DFT results

Na2B4O7 in C2 was studied in DFT-r2SCAN, where its density equals 2.36 g/cm³, its energy above competing phases equals 100 meV/atom and its cohesive energy equals 6.00 eV/atom. In experiments on Na2B4O7 (amorphous), the density is 2.4 g/cm³ (described as glassy solid).

Within DFT-PBE, sodium orthothioborate in No. 155 is found to have an energy of formation of -0.93 eV per atom.

Within DFT-r2SCAN, BaAl2Si2 in No. 63 is found to have a density of 3.43 g/cm³, an energy above competing phases of 65 meV/atom, a cohesive energy of 4.02 eV/atom and a states at Fermi level of 0.15 per eV per atom.

triiron phosphide in No. 62 was studied in DFT-PBE, where its density equals 7.22 g/cm³, its energy above competing phases equals 77 meV/atom, its cohesive energy equals 4.84 eV/atom and its states at Fermi level equals 1.01 per eV per atom. Measurements on Fe3P (I-4) find a density of 7.132 g/cm³ (X-ray).